Calculated properties

Calculations on the gas-phase dissociative ionization e⁻ + Fe(C4H6)(CO) → Fe(CO) + 1,3-C4H6⁺ + 2 e⁻ (ligand: butadiene) with CCSD(T)//ωB97X-D3(BJ) (remark: not checked against measurements; some of this molecule's thresholds have a large triples correction; a ground state's spin is unsure) yield a thermochemical threshold energy at 0 K of 11.65 eV. With harmonic transition-state theory on optB88-vdW//rev-vdW-DF2, we obtain for breakdown of CCHCHCHCC already adsorbed on rhodium (100) into CCHCHCHC* and adsorbed C (remark: the same calculation in rev-vdW-DF2 missed its lab check on barriers) a log10 of the forward rate constant in s⁻¹ (200 °C) of 1.5, a log10 of the forward rate constant in s⁻¹ (300 °C) of 3.6, a log10 of the forward rate constant in s⁻¹ (400 °C) of 5.0 and a log10 of the backward rate constant in s⁻¹ (300 °C, per site at unit coverages) of -0.8. Calculations on a Ga atom (bonded to 4 O; 3.79 Å from the defect) at an O vacancy with one H 4.0 Å away (charge -1; as H on metal; the missing O was bonded to 1 In, 1 Ga and 1 Zn; the metals nearest to the vacant site are Ga at 1.4 Å, In at 1.7 Å, Zn at 2.2 Å, Zn at 3.3 Å and In at 3.5 Å) in InGaZnO$_{4}$ in the amorphous phase with HSE06 on r²SCAN geometries (remark: such values missed their lab check; a learned potential made the glass; metals trap two of the electrons, and in HSE06 such forms are almost never as stable as charge +1) yield a quadrupole coupling C_Q of ⁷¹Ga of -9.7 MHz. With HSE, we obtain for the Zr–Zr complex ($\mathrm{Zr_{Hf}}$–$\mathrm{Zr_{Hf}}$) in monoclinic hafnium dioxide [P2$_{1}$/c, #14] (charge -1, spin 1/2, about C1 symmetry, nucleus: Zr with 7 O at 2.09 to 2.30 Å, part of the defect and with the most spin) (remark: hardly checked against measurements for such a metal; much of the isotropic part may be the PAW potential's error; the isotropic part is numerically unsure by about 3 MHz; the orbital term is left out, and may be large; the isotropic part lacks core polarization) a principal ⁹¹Zr hyperfine value (smallest in size) of 40.2 MHz, a principal ⁹¹Zr hyperfine value (middle in size) of 65.4 MHz and a principal ⁹¹Zr hyperfine value (largest in size) of 78.3 MHz. With r²SCAN with semicore states, we obtain for an O atom (bonded to 3 Ga at 1.83 to 2.00 Å) in amorphous InGaO_x (In/Ga = 1/5) (pristine, quenched model 6) (remark: such values missed their lab check; a learned potential made the glass) a quadrupole coupling C_Q of ¹⁷O of 5.98 MHz. Calculations on the reaction Ti(N(CH3)2)3(Cp)* → Ti(cyclo[CCHCHCHCH])(N(CH3)2)3* + H* on Si-terminated C54-TiSi2(111) precovered with 13.2 H per nm² (surface cell area 1.82 nm²) with RPBE//rev-vdW-DF2 (remark: the layer has a lower arrangement that the search missed; the surface itself rearranges; counts from the reactant's rearranged layer; the top may be too high, as its layer is in a higher form than the reactant's; the search may have missed a lower arrangement of the layer; may include a further rebuilding of the surface; the clean surface was searched harder than the layer; it binds differently on the clean surface) yield an energy of the transition state less that on the clean surface, both relative to the gas of 1.08 eV. Calculations on a Ca dopant on an Al site in alpha-aluminium oxide [R$\bar{3}$c, #167] (charge +1, spin 1, about C1 symmetry, nucleus: Al with 6 O at 1.85 to 1.97 Å, 1.87 Å from the atom with the most spin) with HSE (remark: the isotropic part lacks core polarization) yield an isotropic ²⁷Al hyperfine coupling a of -5.95 MHz and an axial ²⁷Al hyperfine coupling b (A∥ = a + 2b) of 0.36 MHz. Calculations on an O atom (bonded to 4 In; 3.52 Å from the defect) at an O vacancy holding two H (charge +2; as one H on metal and a hydroxyl; the missing O was bonded to 2 In and 2 Zn; nearest metals Zn at 2.2 Å, In at 2.2 Å, Zn at 2.3 Å, In at 2.6 Å and In at 2.9 Å) in amorphous InZnO_x (In/Zn = 2/1) with r²SCAN (remark: such values missed their lab check; a learned potential made the glass; includes a lasting rearrangement of the glass) yield a quadrupole coupling C_Q of ¹⁷O of 1.72 MHz and a field-gradient asymmetry η of 0.87. With optB88-vdW//rev-vdW-DF2, we obtain for *HCHO → *HCO + *H on Ir(111) predosed with chlorine to 7.8 atoms nm⁻² (surface cell area 1.03 nm²) (remark: the same calculation in rev-vdW-DF2 missed its lab check on clean surfaces' barriers; the layer rearranges into a higher form than its reference, and a lower one may exist; an adsorbed state may be short-lived; the search may have missed a lower arrangement of the layer) an activation barrier from the adsorbed reactant of 0.41 eV. Calculations on Al on Zr's site next to C on O's site in monoclinic ZrO2 [P21/c] (charge 0, spin 1/2, on the O site with 3 Zr at a mean 2.09 Å, about C1 symmetry, nucleus: Zr with 7 O at 2.03 to 2.34 Å, 3.31 Å from the atom with the most spin) with DD-PBE0 on HSE06 geometries (remark: this charge is never the stable one; the isotropic part lacks core polarization) yield an axial ⁹¹Zr hyperfine coupling b (A∥ = a + 2b) of -1.56 MHz. Calculations on the O–Ta complex ($\mathrm{O_{i}}$–$\mathrm{Ta_{Hf}}$) in ordered Hf$_{0.5}$Zr$_{0.5}$O$_{2}$ [Pc, #7] (polar orthorhombic phase, Hf and Zr in alternate (001) planes, charge -2, spin 1/2, about C1 symmetry, nucleus: Zr with 7 O at 2.03 to 2.30 Å, 3.42 Å from the atom with the most spin) with PBEsol on HSE06 geometries yield a net spin on the atom (in its Voronoi cell) of 0.020 electrons. Calculations on an O vacancy with added N near the interface of SiO$_{2}$ on the (001) surface of Si (model 3) (z = 0.3 Å into Si, with z = 0 at interface 1) with r²SCAN (remark: one site in one model; a metastable level in HSE06; the same calculation in HSE06 missed its lab check) yield a transition level above valence band of Si (0/-1) of 0.20 eV. With RPBE//rev-vdW-DF2, we obtain for the SiH$_{2}$Cl–H bond-breaking step SiH$_{3}$Cl* → SiH$_{2}$Cl* + H* on Si-terminated CoSi$_{2}$(111) with 0.7 iPr-dad nm⁻² preadsorbed (1.49 nm² cell, iPr-dad: 1,4-diisopropyl-1,4-diazabutadiene) (remark: the saddle is mainly another motion than the bond's breaking; DFT didn't follow the whole path) a reverse activation barrier from the separately adsorbed products of 1.25 eV and an energy of the transition state relative to the gas-phase reactant of 0.53 eV. With PBEsol ΔSCF on HSE06 geometries, we obtain for a Zr atom (bonded to 6 O at 2.06 to 2.26 Å; 2.4 Å from the defect's centre; 4.7 Å into the amorphous ZrO2 from the interface) at an O vacancy (charge +2; 5.7 Å into the amorphous ZrO2 from the interface) in a stack of amorphous Al$_{2}$O$_{3}$ with an amorphous ZrO$_{2}$ overlayer (remark: atoms' shifts narrowly missed their lab check; one small model of the interface; includes a wider rearrangement of the stack) a core-level Zr 3d binding-energy shift (relative to the same atom without the defect) of 0.42 eV, an initial-state part of the Zr 3d shift (relative to the same atom without the defect) of 0.50 eV and a final-state (screening) part of the Zr 3d shift (relative to the same atom without the defect) of -0.08 eV. Calculations on an added chlorine atom in amorphous TiN (averaged over structural models, ZPE neglected) with r²SCAN (remark: not checked against measurements; the glass itself settled at a site, which makes this unsure; a most stable site has a host atom moved to another place, and a lower one may have been missed; a site's energy may be too low, if the glass itself settled; a learned potential made the glass) yield a solution energy at the most stable site (per atom, from Cl2 gas) of -1.92 eV. With rev-vdW-DF2, we obtain for the sublimation 1/2 Ga2(C7H10F6NO2)2(Me)4(s) → GaC9F6H16NO2(g) (C7H10F6NO2 has SMILES COCCNCC([O-])(C(F)(F)F)C(F)(F)F) (molecular crystal, SG P21/c, 2 f.u./primitive cell, hypothetical packing modeled on the In analog) (remark: this method missed its lab check on differences between like compounds; the molecule's bonds changed as the crystal relaxed, so its structure may be wrong; the molecule's bonding changes as it leaves the crystal; this functional's sublimation energies depend on the pseudopotentials) a sublimation enthalpy at 298 K of 104.8 kJ/mol. With LAK on r²SCAN geometries, we obtain for an In atom (with a share of the trapped electrons; neighbours O at 2.13, 2.16, 2.16, 2.22 and 2.25 Å; nearest metal Zn at 2.88 Å; 2.53 Å from the defect) at interstitial H (charge -1; as a hydroxyl; nearest metals Zn at 2.4 Å, In at 2.5 Å, Zn at 2.6 Å, In at 2.7 Å and Zn at 2.7 Å) in amorphous In-Zn oxide (In:Zn = 1:2) (remark: such values missed their lab check, which had only other elements; a learned potential made the glass; it may ionize in a larger cell; metals trap two of the electrons, and in HSE06 such forms are almost never as stable as charge +1; the sign means little, as η is near 1) a quadrupole coupling C_Q of ¹¹⁵In of -112 MHz and a field-gradient asymmetry η of 0.93. Calculations on an isolated Bi adatom on Pt(100) with r²SCAN+rVV10 (remark: this method missed its lab check on metal adatoms) yield an adsorption energy from the free atom (negative if bound) of -5.525 eV. Calculations on an O atom (bonded to 3 Ga; 3.60 Å from the defect) at interstitial H (charge -1; as a hydroxyl; nearest metals In at 2.3 Å, Ga at 2.5 Å, Ga at 2.6 Å, Ga at 2.7 Å and Zn at 3.0 Å) in amorphous In-Ga-Zn oxide (In:Ga:Zn = 2:3:1) with LAK on r²SCAN geometries (remark: such values missed their lab check; a learned potential made the glass; metals trap two of the electrons, and in HSE06 such forms are almost never as stable as charge +1; includes a lasting rearrangement of the glass) yield a quadrupole coupling C_Q of ¹⁷O of 4.22 MHz. With PBE0-D3(BJ)/SMD//B3LYP-D4, we obtain for the aqueous wet-etch step in which water, with help from NH$_{3}$, breaks the Si-C bond of the low-k OSG model Si(OSiH$_{3}$)$_{2}$(OH)-CH$_{3}$ (3 extra explicit H2O, [etchant] = 1 M, associative pathway) (remark: this method missed its lab check) a Gibbs energy barrier at 25 °C (largest rise from the reactants or any minimum reached first) of 159.2 kJ/mol and a log10 of the Eyring rate per bond in s⁻¹ (25 °C, 1 mol/L of etchant) of -15.1. With rev-vdW-DF2, we obtain for the reaction Sc(N(CH3)2)3* → Sc(N(CH3)2)2* + N(CH3)2* on Al/Sc-terminated Al3Sc(111) precovered with 15.3 Al per nm² (2.03 nm² cell) (remark: this method missed its lab check on clean surfaces' barriers; the surface itself rearranges; only an estimate, as no saddle converged) an energy of the transition state relative to the gas-phase reactant of -3.56 eV and an energy of the transition state less that on the clean surface, both relative to the gas of -1.54 eV. Calculations on the gas-phase protolysis Nb(N(CH$_{3}$)$_{2}$)5 + N$_{2}$H$_{4}$ → Nb(N(CH$_{3}$)$_{2}$)4(NH$_{2}$NH) + HN(CH$_{3}$)$_{2}$ with PW6B95-D3(BJ)//ωB97X-D3(BJ) (remark: the same calculation in ωB97M-V missed its lab check on activation energies) yield an activation enthalpy at 298 K (from separated reactants, singlet path) of 30.2 kJ/mol. With r²SCAN+rVV10, we obtain for SiH$_{3}$(NiPr$_{2}$) on fluorinated cubic bixbyite In$_{2}$O$_{3}$(111) with F_br at 3.4 nm⁻² (not dissociated, surface concentration 0.56E14 cm-2) (remark: at best metastable, as a reacted form is lower in r2SCAN+rVV10; a bond of the surface opens) a net Bader charge on the adsorbate of 0.22 e and a vacuum level shift on adsorption of -0.44 eV. With HSE, we obtain for Ni on Nb's site in ferroelectric LiNbO3 [R3c] (remark: a charge may not be stable; a further charge may be stable; this method missed its lab check) a lowest stable charge of -5 e.